DFT results

transition-state theory on optB88-vdW//r²SCAN+rVV10 predicts that the reaction O-H* + RuCpEt(CO)2 → O-Ru(C5H5)(CO)2* + C2H6 (RuCpEt(CO)2 = dicarbonyl(cyclopentadienyl)(ethyl)ruthenium) on methylated amorphous SiO2 (a model of SiOCH), with 2.8 Si-CH3 and 1.4 OH per nm² (1.45 nm² cell, gas at 10 Pa) (remark: r2SCAN+rVV10 missed its lab check on sticking probabilities; a lower path may exist; one patch of a glass that a learned potential made; the slab may have a lower form; with estimated vibrations) has a log10 of the surface reaction rate constant relative to the adsorbed state, k in s⁻¹, T = 250 °C of -1.1.